{"compound": "LaAlWO₆", "space_group": "No. 149", "method": "HSE06", "calculated smallest direct gap [eV]": 4.655}